Simulation summary

[r²SCAN+rVV10] Ba8As5At (I-4): V/N = 36.3 Å³ per atom
[r2SCAN meta-GGA] PtAcP (P6_3/mmc): V/N = 22.8 Å³ per atom
[r2SCAN meta-GGA] Zn3CoSc (P-1): V/N = 15.0 Å³ per atom
[r2SCAN meta-GGA] Al3AuNi2Zr3 (P-62m): V/N = 16.8 Å³ per atom
[r2SCAN meta-GGA] Hf6FeGe2 (P-62m): V/N = 19.1 Å³ per atom
[r²SCAN+rVV10] BiSrSb (Cmcm): V/N = 32.2 Å³ per atom
[r2SCAN meta-GGA] In3ZnBa2 (Cm): V/N = 31.0 Å³ per atom
[r2SCAN meta-GGA] LaY (Pmmn): V/N = 35.8 Å³ per atom
[r2SCAN meta-GGA] Zn11YSi (C2/m): V/N = 15.2 Å³ per atom
[r²SCAN+U] Ce6NbO12 (R-3): V/N = 15.3 Å³ per atom
[r²SCAN+rVV10] Nb4H3Se2S6 (P-6m2): V/N = 16.6 Å³ per atom
[r2SCAN meta-GGA] Pd3Na4O8 (R-3m): V/N = 12.3 Å³ per atom